Simulation summary

## rhombohedral InBP2 (space group R3m)
PET-OMAD-S (machine-learned potential) results
lowest optical phonon at the zone centre (negative if imaginary): 99.57 cm⁻¹

## monoclinic HfSi5N8 (space group Pm), same cell size and shape as GeSi5N8
HSE06 results
computed smallest direct gap: 4.540 eV